Simulation summary

crystal & space group & functional & remark & result \\
\hline
ordered Ba0.5Sr0.5F2 & P4/mmm, No. 123 & r²SCAN & doubtful & reciprocal of the direction-averaged inverse hole effective mass 3.025 m_e \\
In3YSb2S6 & Cm & HSE06 & - & average volume per atom 27 A^3/atom \\